First-principles data

Q: What does r2SCAN meta-GGA give for a substitutional tantalum impurity at the molybdenum site (8-fold site) in Nb₃WMo₄ (space group P4/mmm) (6.25% Ta)?
A: The density of states within about 0.4 eV of the Fermi energy is 0.583 states/eV per atom.

Q: What does optB88-vdW give for a substitutional platinum impurity at the iridium site in Mo₃Ir (space group Pm3̄n) (1 in 8) (remark: doubtful: it includes the strain energy of another functional's geometry)?
A: The substitutional energy is -0.10 eV.

Task: estimate the r2SCAN meta-GGA result for ordered Hg₀.₆Zn₀.₄Te (space group C2).
Answer: cell volume per atom 32.5 Å³ per atom

Task: estimate the r2SCAN meta-GGA result for a substitutional zinc impurity at the manganese site in Ti₂MnIr₂CoAl₂ (space group P4̄m2) (1 in 4) (remark: doubtful).
Answer: density of states within about 0.4 eV of the Fermi energy 0.322 states/eV per atom, near-EF spin polarization 64.20 %, M_tot per cell 0.905 Bohr magnetons and largest atomic spin magnetic moment 3.453 Bohr magnetons

Task: estimate the r²SCAN+D3(BJ)-ATM result for a neutral boron self-interstitial in NaBH₃ (space group P1̄) (60-atom cell).
Answer: theoretical largest spacing between adjacent energy levels near the Fermi level 2.508 eV and theoretical occupied-unoccupied gap 1.761 eV

Q: What does MACE-MPA-0 (machine-learned potential) give for BiSnO₂Br (space group Fmm2)?
A: The E_form is -1.36 eV per atom.

Q: What does r2SCAN meta-GGA give for a neutral copper interstitial defect in ordered In₀.₅Ga₀.₅N (space group Cc) (32-atom cell, from the pure elements)?
A: The defect formation energy is 3.97 eV.

Task: estimate the AM05 result for A15 Nb₃Sn.
Answer: density of states within about 0.4 eV of the Fermi energy 1.208 states/eV per atom

Q: What does SCAN give for a substitutional cadmium impurity at the lead site (6-fold site) in Rh₃Pb₂S₂ (space group R3̄m) (1 in 8)?
A: The density of states within about 0.4 eV of the Fermi energy is 0.379 states/eV per atom.

Task: estimate the MACE-MPA-0 (machine-learned potential) result for Cs₂IrCl₄IBr (space group I4mm).
Answer: transverse elastic wave velocity in the polycrystal 1.099 km/s and θD^el 110.0 K

Q: What does MACE-MPA-0 (machine-learned potential) give for a substitutional tungsten impurity at the vanadium site in Cr3Si-type V₃Pt (1 in 24)?
A: The substitutional energy is 0.34 eV.

Q: What does r2SCAN meta-GGA give for a neutral gallium antisite on the antimony site in Ni₅Ga₂Sb (space group I4/mmm) (32-atom cell)?
A: The density of states within about 0.4 eV of the Fermi energy is 0.538 states/eV per atom.

Task: estimate the HSE06 hybrid DFT result for Li₄Al₂Ga₂Te₅Se₃ (space group P1).
Answer: theoretical VBM–CBM gap 2.74 eV

Task: estimate the r2SCAN meta-GGA result for Y₄ScAlO₉ (space group P2₁/c).
Answer: cell volume per atom 14.1 Å³ per atom

Q: What does r²SCAN+D3(BJ) give for a neutral arsenic antisite on the antimony site (next to 1 Al and 3 Ga) in GaAlAsSb (space group R3m) (32-atom cell)?
A: The theoretical occupied-unoccupied gap is 0.194 eV.

Task: estimate the PBEsol+DMFT result for Ti₂C (space group Pnma).
Answer: theoretical VBM–CBM gap 0.00 eV

Task: estimate the GGA-PBEsol result for a neutral Al vacancy (site 4 of 5) in InAl7N8 (space group Cm) (32-atom cell, from the pure elements) (remark: doubtful).
Answer: defect formation energy 9.39 eV

Q: What does rev-vdW-DF2 give for a substitutional nitrogen impurity at the boron site in hexagonal TiB₂ (1 in 16)?
A: The density of states within about 0.4 eV of the Fermi energy is 0.266 states/eV per atom.

Task: estimate the HSE06 hybrid DFT result for Al3In5P2Sb6 (space group Pm) (remark: doubtful: it includes the strain energy of another functional's geometry).
Answer: E_form -0.24 eV per atom

Task: estimate the rev-vdW-DF2 result for a substitutional copper impurity at the magnesium site in MgGa₂Se₂Te₂ (space group P1) (1 in 5) (remark: doubtful: it includes the strain energy of another functional's geometry).
Answer: substitutional energy 2.18 eV

Task: estimate the PET-OMat-S (machine-learned potential) result for Mg₄PtCu (space group I422).
Answer: elastic stiffness coefficient c44 31.91 GPa and Poisson's ratio (Voigt–Reuss–Hill average) 0.317

Task: estimate the r2SCAN meta-GGA result for the neutral palladium vacancy in Pt₂Pd₄B (space group Fddd) (28-atom cell, from the pure elements).
Answer: defect formation energy 1.23 eV

Task: estimate the r²SCAN+D3(BJ) result for a neutral Te vacancy (next to 3 Ta) in HfTaS2Te2 (space group P3m1) (24-atom cell).
Answer: average displacement of first-nearest-neighbor atoms away from the defect site 0.358 Å and displacement d_max of the most displaced host atom 0.442 Å

Q: What does HSEsol give for MnFeCo₂₀Ni₂ (space group Amm2) (remark: doubtful: it includes the strain energy of another functional's geometry)?
A: The alloy formation enthalpy from the Pmm2 parent compounds FeCo₁₀Ni and MnCo₁₀Ni is -1.772 meV/atom.

Q: What does GGA-PBEsol give for a substitutional gold impurity at the rhodium site (14-fold site) in Sc₃RhPt₃ (space group R3̄) (1 in 4)?
A: The substitutional energy is -0.22 eV.

Task: estimate the r2SCAN meta-GGA result for Ag substituting for Sn in chalcopyrite CdSnP2 (space group I-42d) (1 in 8) (remark: doubtful).
Answer: substitutional energy 2.66 eV

Q: What does PBEsol+DMFT give for the neutral silicon vacancy in ScFe₄Si₂ (space group P4₂/mnm) (28-atom cell)?
A: The maximum PM-phase persistent d-shell moment is 1.242 Bohr magnetons and the largest instantaneous d-shell moment m_inst is 2.079 Bohr magnetons.

Task: estimate the MACE-MPA-0 (machine-learned potential) result for BaPbTiNbO₆ (space group I4/mmm).
Answer: cell volume per atom 13.6 Å³ per atom

Task: estimate the r2SCAN meta-GGA result for the neutral aluminum vacancy (site 3 of 5) in Pt₃NiCuAl₇ (space group Amm2) (24-atom cell).
Answer: density of states within about 0.4 eV of the Fermi energy 0.488 states/eV per atom

Task: estimate the SevenNet-l3i5 (machine-learned potential) result for Al₅GaP₂As₄ (space group C2).
Answer: incompressibility 80 GPa

Task: estimate the r²SCAN+SOC result for the (001) surface of Zr2AuC (space group Cmcm) (7.0 Å film).
Answer: vacuum work function 3.87 eV

Task: estimate the vdW-DF2 result for the VRuGa(110) surface (space group I4mm) (10.6 Å film).
Answer: vacuum work function 4.60 eV